crystal & space group & method & computed E$_{gap}$ [eV] \\
\hline
Cs$_{3}$NbO$_{8}$ & I$\bar{4}$2m & PBEsol & 2.71 \\
B$_{6}$Al$_{2}$P$_{7}$As & P3m1 & r2SCAN & 0.00 \\